DFT results

Mg3Ga2Se6 [R3] | DFT-HSE06 | calculated band-gap energy: 2.4 eV
Cs3Mo2Br9 [P63/mmc] | r2SCAN+U+rVV10 shifted to the HSE06 gap | RI at 589 nm (polarization ⊥ c): 2.01 | refractive index n_c at 589 nm: 2.03
K3Y(BO3)2 [P-3m1] | DFT-r2SCAN | occupation n_3p per K atom: 6.0 | occupied K 3p band center relative to the valence band maximum: -12.54 eV | occupation n_4d per Y atom: 1.2 | occupied Y 4d band center relative to the valence band maximum: -3.24 eV | occupation n_2p per B atom: 1.1 | occupied B 2p band center relative to the valence band maximum: -4.22 eV
AgCuInCl6 [C2] | r2SCAN shifted to the HSE06 gap | calculated absorption edge offset above E_g: 0.30 eV | direct absorption onset at α = 10 μm⁻¹: 2.18 eV | α_dir(589 nm): 4.6 per μm | η_max of an ideal 0.5 μm thick solar cell (direct transitions only): 18.0 %
Y2MnPt7P3 [I-4m2] | DFT-r2SCAN | total magnetic moment per atom: 0.0 μ_B/atom
Hf3Al2 [P42/mnm] | DFT-r2SCAN | elastic constant C11: 212 GPa | elastic constant C12: 68.5 GPa | elastic constant C13: 90.7 GPa | elastic constant C33: 178 GPa | elastic constant C44: 96.2 GPa | elastic constant C66: 82.8 GPa
La2Rh12Sb7 [P-3] | DFT-r2SCAN | unscreened plasma frequency: 2.12 eV | rms electron group velocity at E_F: 2.02 ×10⁵ m/s | ρ_0 × λ: 25.1 ×10⁻¹⁶ Ω m² | lowest plasma frequency ω_p: 1.90 eV | maximum plasma frequency: 2.51 eV | resistivity scaling figure of merit ρλ for the best axis: 18.7 ×10⁻¹⁶ Ω m²
Pd12PtZn3 [P4/mmm] | DFT-r2SCAN | unscreened plasma frequency: 4.63 eV | rms electron group velocity at E_F: 3.07 ×10⁵ m/s | ρ_0 × λ: 8.71 ×10⁻¹⁶ Ω m² | lowest plasma frequency ω_p: 4.05 eV | maximum plasma frequency: 4.90 eV | resistivity scaling figure of merit ρλ for the best axis: 8.10 ×10⁻¹⁶ Ω m²
Y3PtIn3Sn2 [P-62m] | DFT-r2SCAN (remark: metallic, and in good metals electrons carry most of the heat) | Pugh's ratio B/G: 2.70 | speed of longitudinal sound waves: 3.69 km/s | transverse speed of sound: 1.84 km/s | Debye velocity: 2.06 km/s | θ_D: 212 K | lower limit of lattice thermal conductivity: 0.49 W/(m K)
FeRuSb4 [P2/m] | DFT-r2SCAN | mean Bader atomic volume of iron: 13.2 Å3 | mean Bader atomic volume of ruthenium: 18.4 Å3 | mean Bader atomic volume of antimony: 23.8 Å3
NaLiIn2Te4 [I-4] | DFT-HSE06 | calculated band-gap energy: 2.2 eV
LiTl2VCl6 [C2/m] | r2SCAN+U+rVV10 | valence-band separation E_v1 − E_v2 within the VBM spin channel: 0.05 eV
Ba2MgPt4Zn3 [P-4m2] | DFT-r2SCAN | colour parameter L*: 78 | CIE 1976 a* coordinate: 5 | CIELAB b* (+ yellow, − blue): 10 | chroma (C*_ab): 11
LaMnTeO6 [C2/c] | r2SCAN+U | m_e* along b: 2.7 m_e | conduction-band effective mass 14° off the bc-plane normal: 2.8 m_e | electron effective mass m_e* at 14° from c: 10 m_e
RbCaI3 [Cmcm] | DFT-r2SCAN | r²SCAN energy gap without spin-orbit interaction: 4.02 eV
Cd2CoNpO6 [P21/c] | r2SCAN+U | electron band mass: 7.90 m_e